DFT results

compound; case; functional; remark; binding energy (positive if bound) relative to interstitial H 6.2 Å into the orthorhombic Hf0.5Zr0.5O2 (Fermi level at the VBM of orthorhombic Hf0.5Zr0.5O2) [eV]
O vacancy plus H close to the interface between orthorhombic-phase Hf0.5Zr0.5O2(100) and amorphous SiO2; offset 5.9 Å from interface no. 1 toward the interior of the orthorhombic Hf0.5Zr0.5O2; hybrid DFT (HSE06); "one site in one model; the passivant doesn't stay bonded at the defect; a nearby site is lower; a lower state of another sort isn't counted; its depth differs with its charge; not checked against measurements"; -0.18